Simulation summary

ordered Ge0.75Sn0.25 [R3m], -1.5% uniaxial strain along [11-20] / GFN1-xTB (tight binding) / strain energy: 1.388 meV per atom / uniaxial stress (tension positive): -1.071 GPa